First-principles data

DFT-r2SCAN gives vacancy-mediated migration of Li in Al3 Ru2 [I4/mmm] (substituting for Ru, as a complex with a vacant Ru site) a Li magnetic moment in the lowest-energy configuration of 0 μ_B, a relaxation volume in the lowest-energy state of 1.7 Å^3, a d_min(Li-Al) in the lowest-energy configuration of 2.63 Å and a d_min(Li-Ru) in the lowest-energy configuration of 3.05 Å.
DFT-r2SCAN gives Li interstitial migration in niobium diboride [P6/mmm] a Li magnetic moment in the lowest-energy configuration of 0 μ_B, a relaxation volume in the lowest-energy state of 14.4 Å^3 and a d_min(Li-B) in the lowest-energy configuration of 1.95 Å.